r2SCAN meta-GGA predicts that chalcopyrite AgAlS2 has a ΔE_f of -0.91 eV per atom.